Calculated properties

Q: What does DFT (LDA) give for AlBaNbO6Sr (F-43m, #216)?
A: The cell volume per atom is 12 Å^3/atom.

Q: What does DFT (LDA) give for BiGeSeTe2 (C2, #5) (-1% equibiaxial strain in (001))?
A: The cell volume per atom is 30 Å^3/atom.

Task: estimate the DFT-PBEsol result for AlInNi2Pt2Ti2 (P-4m2, #115) (P = 9 GPa).
Answer: cell volume per atom 14 Å^3/atom

Q: What does DFT (LDA) give for AlGaNP (R3m, #160) (P = 2 GPa)?
A: The cell volume per atom is 15 Å^3/atom.

Q: What does DFT-PBEsol give for Ag2S3SeSiSr (P1, #1)?
A: The cell volume per atom is 22 Å^3/atom.

Task: estimate the DFT-r2SCAN result for GeN2PTi4 (P-6m2, #187).
Answer: cell volume per atom 12 Å^3/atom

Q: What does DFT-PBEsol give for BiK2S2Se2Y (P2/m, #10)?
A: The cell volume per atom is 27 Å^3/atom.

Q: What does DFT-HSE06 give for Ag4CuPd (C2/m, #12)?
A: The cell volume per atom is 16 Å^3/atom.